Computed values

CaLiAs (Pnma), (001) face, 7.8 Å film by DFT-LDA -> ionization potential 2.96 eV